{"compound": "4H-SiC", "space_group": "P6₃mc", "system": "Sc–P defect pair (Sc_{Si}–P_{Si}), 4H polytype, charge 0, on the Si site with 4 C at 1.88 to 1.89 Å", "method": "DFT-r2SCAN", "remark": "such values missed their lab check", "initial-state C 1s core-level binding energy shift relative to the pristine crystal for an atom 1.2 Å from the defect center [eV]": -0.20, "C 1s ΔBE (initial state, defective minus perfect crystal, 2-atom average at 2.4 Å from the defect center) [eV]": 0.84, "initial-state C 1s BE shift vs. pristine bulk (one atom at 2.6 Å from the defect center, lower-valued of 2 distinct environments there) [eV]": -0.98, "initial-state C 1s core-level shift (CLS, binding-energy scale) from pristine bulk for one atom in the shell 2.6 Å from the defect center, higher in value of the shell's 2 site classes [eV]": -0.89, "initial-state Si 2p core-level binding energy shift relative to the pristine crystal for an atom 2.6 Å from the defect center [eV]": 0.04, "initial-state C 1s core-level binding energy shift relative to the pristine crystal for an atom 3.2 Å from the defect center [eV]": 0.70}
{"compound": "C", "space_group": "Fd-3m", "system": "Re on C's site, charge -1", "method": "DFT-r2SCAN", "remark": "such values missed their lab check; one k-point can split like atoms by about 0.3 eV", "C 1s ΔBE (initial state, defective minus perfect crystal, 4-atom average at 1.8 Å from the defect center) [eV]": -2.52, "C 1s ΔBE (initial state, defective minus perfect crystal, 12-atom average at 2.6 Å from the defect center) [eV]": -0.91}